{"formula": "cubic TlF (thallium fluoride)", "sg": "Fm-3m", "xc": "r2SCAN+rVV10", "computed Eg (direct) [eV]": 2.21}
{"formula": "CsGeIBr2", "sg": "P212121", "xc": "HSE06 hybrid DFT", "computed Eg (direct) [eV]": 3.52, "bandgap calculated with spin–orbit coupling (SOC) [eV]": 3.27}
{"formula": "rhombohedral Li2Al3O4N", "sg": "R-3m", "xc": "HSE06 hybrid DFT", "computed Eg (direct) [eV]": 6.52}
{"formula": "orthorhombic sodium calcium scandium oxide NaCa2ScO4", "sg": "Cmmm", "xc": "HSE06 hybrid DFT", "computed Eg (direct) [eV]": 5.57}
{"formula": "tetragonal Ca2NH (calcium nitride hydride)", "sg": "I41/amd", "xc": "HSE06 hybrid DFT", "computed Eg (direct) [eV]": 3.25}
{"formula": "GeIBr", "sg": "P3m1", "xc": "HSE06 hybrid DFT", "computed Eg (direct) [eV]": 2.84}
{"formula": "orthorhombic lithium gold sulfide LiAuS", "sg": "Fddd", "xc": "HSE06 hybrid DFT", "computed Eg (direct) [eV]": 2.12}
{"formula": "hexagonal potassium bismuthide", "sg": "P63/mmc", "xc": "HSE06 hybrid DFT", "computed Eg (direct) [eV]": 0.54}
{"formula": "zinc-blende CdS", "sg": "F-43m", "xc": "HSE06 hybrid DFT", "computed Eg (direct) [eV]": 2.10, "mass density [g/cm3]": 4.70, "energy relative to competing phases [meV atom⁻¹]": -429, "experiment": "band gap = 2.42 eV (sphalerite, 298 K), density = 4.87 g/cm³ (hawleyite, calculated from X-ray cell)"}
{"formula": "monoclinic Li2BiO2(OH)", "sg": "P21/m", "xc": "HSE06 hybrid DFT", "computed Eg (direct) [eV]": 1.97}
{"formula": "Na3Li3Sc2F12", "sg": "Ia-3d", "xc": "r2SCAN meta-GGA", "computed Eg (direct) [eV]": 7.88}
{"formula": "ScF3", "sg": "Pm-3m", "xc": "HSE06 hybrid DFT", "computed Eg (direct) [eV]": 9.31}
{"formula": "monoclinic ordered Hf0.5Zr0.5Se1.5S1.5", "sg": "Pm", "xc": "HSE06 hybrid DFT", "computed Eg (direct) [eV]": 1.33}
{"formula": "rhombohedral barium titanium tin oxide Ba2TiSnO6", "sg": "R-3m", "xc": "HSE06 hybrid DFT", "computed Eg (direct) [eV]": 3.99}
{"formula": "CdSbS2Br", "sg": "C2/m", "xc": "HSE06 hybrid DFT", "computed Eg (direct) [eV]": 2.38}
{"formula": "orthorhombic W(PO4)N", "sg": "Cmc21", "xc": "r2SCAN meta-GGA", "computed Eg (direct) [eV]": 1.93}
{"formula": "tetragonal potassium indium telluride KInTe2", "sg": "I4/mcm", "xc": "HSE06 hybrid DFT", "computed Eg (direct) [eV]": 2.02}
{"formula": "trigonal Sb2PoTe2", "sg": "P-3m1", "xc": "HSE06 hybrid DFT", "computed Eg (direct) [eV]": 0.29}
{"formula": "trigonal yttrium titanium oxide Y2Ti3O9", "sg": "P-3c1", "xc": "HSE06 hybrid DFT", "computed Eg (direct) [eV]": 4.12}
{"formula": "monoclinic lithium magnesium fluoride Li2MgF4", "sg": "C2/m", "xc": "HSE06 hybrid DFT", "computed Eg (direct) [eV]": 9.41}
{"formula": "Na2Sn2O3", "sg": "P1", "xc": "r2SCAN meta-GGA", "computed Eg (direct) [eV]": 2.31}
{"formula": "monoclinic Tl4(HAsO4)2·H2O", "sg": "C2", "xc": "HSE06 hybrid DFT", "computed Eg (direct) [eV]": 3.91, "bandgap calculated with spin–orbit coupling (SOC) [eV]": 3.71}
{"formula": "rhombohedral silver copper gallium oxide AgCuGa2O4", "sg": "R-3m", "xc": "HSE06 hybrid DFT", "computed Eg (direct) [eV]": 3.04}
{"formula": "NaMgAs", "sg": "Pnma", "xc": "HSE06+D3", "computed Eg (direct) [eV]": 2.13, "mass density [g/cm3]": 3.35, "energy relative to competing phases [meV atom⁻¹]": -122}